Task: estimate the HSE06 result for a N-on-O substitution in monoclinic ZrO2 (at the O site with 3 Zr neighbors (average distance 2.09 Å), spin moment 0 μB in the +3 charge state and 1 μB in the +2 charge state, with the +3 charge state in a metastable structure) (remark: one charge is never the lowest (negative U); a lower electronic state was found; the host itself traps this carrier about as well).
Answer: transition level above valence band (+3/+2) 0.69 eV and transition level below conduction band (+3/+2) 4.60 eV

Task: estimate the harmonic transition-state theory on RPBE//rev-vdW-DF2 result for the reaction SiF* + H* → HF* + Si* on Pt(111).
Answer: log10 of the forward rate constant in s⁻¹ (200 °C, per site at unit coverages) -9.4, log10 of the forward rate constant in s⁻¹ (300 °C, per site at unit coverages) -5.5, log10 of the forward rate constant in s⁻¹ (400 °C, per site at unit coverages) -2.7 and log10 of the backward rate constant in s⁻¹ (300 °C, per site at unit coverages) 8.5

Task: estimate the r2SCAN+rVV10 result for a shorted capacitor of wurtzite Al0.86B0.14N (0001) between Mo(111) electrodes (8 cation planes thick, ordered alloy with zigzag chains of the rarer cation, bcc Mo strained to fit the film, abrupt single-domain model) (remark: this method missed its lab check; includes any change in the interface's bonding).
Answer: change in the electron barrier on polarization switching (pointing away from the electrode minus toward it) 0.82 eV and effective screening length 0.027 Å

Q: What does ωB97M-V/SMD//B3LYP-D4 give for the first intermediate in the aqueous cleavage of the Ge-O bond of Ge(OH)3-OGe(OH)3 (a cluster model of GeO2) by water (2 further explicit waters, in pure water, associative path; at this point: adduct)?
A: The Ge-O Wiberg bond order (bond to the leaving group) is 0.71, the intrinsic atomic orbital charge on the central Ge is 1.74 e and the intrinsic atomic orbital charge on the leaving O is -0.94 e.